InS (indium sulfide) [P6₃/mmc, No. 194], freestanding sheet, 3L; LDA; conduction band minimum below the vacuum level 4.95 eV
(001) intermetallic PdSn₄ surface [Ccce, No. 68], 9.6 Å thick film; PBE (remark: doubtful: it includes the strain energy of another functional's geometry); surface formation energy 0.61 J m⁻²
Al4N3P [Pm], O substituting for N (site 1 of 3), under +1.5% of biaxial strain in the (001) plane (on the ordered crystal's own axes), 1 in 12; PBE; lattice parameter a 5.407 Å; lattice parameter b 3.349 Å; lattice constant c 5.770 Å; average bond length at the dopant site (4 nearest neighbors) 2.046 Å; ΔV_atom/V_atom 0.660 %
NbN (niobium nitride) [I4₁md, No. 109], (110) slab, 17.5 Å thick film; MACE-MPA-0+D3(BJ) (machine-learned potential); surface formation energy 3.33 J m⁻²
1T-S₂Ti, Tiᵢ⁰, (0001) biaxial strain ε = +3%, 27-atom cell, S-rich limit; PBE+D3(BJ); formation energy E_f 1.06 eV
rock-salt SY; PBE; lattice parameter a 5.529 Å; vs observed: a = 5.49 Å
Sb₂Se₂Te, freestanding sheet; PBEsol; ionisation energy 5.45 eV
AgAu [P4/mmm], (101) surface, 14.1 Å film; PBEsol; surface formation energy 1.02 J m⁻²
intermetallic TiNbRu₄Al₂ [R3̄m, No. 166], Sn_Al, 1 of 8 replaced; r²SCAN+D3(BJ)+SOC (remark: doubtful); density of states N(E) averaged over approximately EF ± 0.4 eV 0.363 states/eV per atom
Ge₂O₈SnTi [Cmmm, No. 65], V_Ge⁰, calculated in a cell of 24 atoms; PBEsol; average outward relaxation of the first-neighbor shell around the defect 0.164 Å; largest atomic shift in the host crystal 0.423 Å
ZnSe (zinc selenide), (110) slab, 10.1 Å thick film; HSE06@PBE; computed electronic band gap 2.67 eV; vs observed: bulk ZnSe (F-43m): band gap = 2.58 eV (298 K)
(112̄0) N₂SiZn surface [R3m, No. 160], 9.2 Å thick film; PBEsol; mean NN distance 1.761 Å; slab thickness between the outermost nuclei 8.432 Å; shortest interatomic contact 1.640 Å
ThCl₄ (thorium chloride) [I4₁/amd, No. 141], (110) slab, 17.9 Å thick film; MACE-MPA-0 (machine-learned potential); surface formation energy 0.16 J m⁻²
CuAuTe (copper gold telluride) [Cmcm, No. 63], (010) slab, 4.4 Å thick film; LDA; workfunction 4.07 eV
Zr2S3Te [P3m1], under +3% of biaxial strain in the (0001) plane (on the ordered crystal's own axes); PBE+D3(BJ) (remark: doubtful: the average over energy may be far from the value at the Fermi level itself, and can even change the other way); density of states N(E) averaged over approximately EF ± 0.4 eV 0.499 states/eV per atom
CsNC [Amm2], neutral C-on-N antisite, 36-atom cell; HSE06@PBE; computed widest DOS gap near the Fermi level EF 2.889 eV; computed E_LUMO − E_HOMO 2.380 eV; total magnetization of the cell 1 μ_B; maximum local spin moment 0.189 μ_B
CaC2-I [I4/mmm], (110) surface, 8.1 Å film; PBEsol+D3; conduction band minimum below the vacuum level 3.46 eV
(112̄0) Al₂As₂GaP surface [P3m1, No. 156], 7.9 Å thick film; PBEsol; conduction band minimum below the vacuum level 4.30 eV
(001) intermetallic CoIr₂ surface [C2/c, No. 15], 8.6 Å thick film; PBEsol; surface formation energy 2.55 J m⁻²
zinc-blende SiGe [F-43m], (110) surface, 9.8 Å film, hydrogen-capped; LDA; conduction band minimum below the vacuum level 3.64 eV
ordered InSe₀.₇₅S₀.₂₅ [P2₁, No. 4]; PBEsol+D3 (remark: doubtful: the gap is so narrow that the bands may be inverted); hole conductivity effective mass (directional harmonic mean) 0.233 m₀
CuAl5, (001) film, about 13 Å thick ({111} on the underlying cubic axes), with Mg for the outermost Al; RPBE; workfunction 3.02 eV
Ge₂Si₃Sn [P3m1, No. 156]; PET-OMat-S (machine-learned potential); bulk elastic modulus 63 GPa
Pb₂MoWO₈ (lead molybdenum tungsten oxide) [I4̄, No. 82]; PBE0@PBE; computed electronic band gap 4.71 eV
Cl₃Mg₂P₃Sr₄ [C2/m, No. 12]; r2SCAN (remark: doubtful: the gap is so narrow that the bands may be inverted); me* 0.29 m₀
GaInSSe [R3m, No. 160], freestanding sheet, 4L; PBE+D3(BJ); cleavage energy 0.34 J m⁻²
intermetallic CoCu₃Sn₄ [P3̄m1, No. 164]; PBEsol; computed electronic band gap 0.00 eV
Sb₂Te₃ [R3̄m, No. 166], freestanding sheet, 3L; PET-OMat-S+D3(BJ) (machine-learned potential); cleavage energy 0.39 J m⁻²
BiSbTe₃ [P2₁/m, No. 11], freestanding sheet, number of layers: 1; LDA; conduction band minimum below the vacuum level 4.54 eV
MnFeNi2 [Pmmm]; PBE; net spin moment 1.87 Bohr magnetons per atom
GaAl5SbAs5 [Pm]; PBE (remark: doubtful: it includes the strain energy of another functional's geometry); E_f -0.41 eV/atom
CoPt2NiAl4 [Amm2], under +1.5% of biaxial strain in the (001) plane (on the ordered crystal's own axes); vdW-DF-cx; density of states N(E) averaged over approximately EF ± 0.4 eV 0.485 states/eV per atom